Simulation summary

1. monoclinic HfO2 (P21/c), N on O's site next to interstitial H, on the O site with 3 Hf neighbours at a mean 2.08 Å, net spin 1 μB at charge +3 and 0 μB at charge +2, in a metastable form at charge +2: hybrid DFT (HSE06) (remark: one charge is never the lowest (negative U); it has rearranged away from the named sites; the pair isn't bound at some charges; such values missed their lab check) emission linewidth at 0 K for electron capture by the +3 charge state 0.45 eV